Computed values

an independent-particle absorption spectrum with spin-orbit coupling (PBE, with HSE06's shift) run on Cs₂UO₄ (caesium uranate) [I4/mmm], gap: HSE06, wavelength: 589, thickness: 500 finished: Abbe number including spin–orbit coupling = 25.8